Computed values

Formula & Symmetry & Method & Ordinary refractive index at 589 nm & Refractive index along the c axis at 589 nm \\
\hline
trigonal LaRb$_{3}$As$_{2}$O$_{6}$ & P$\bar{3}$m1, #164 & r2SCAN shifted to the HSE06 gap & 1.85 & 1.77 \\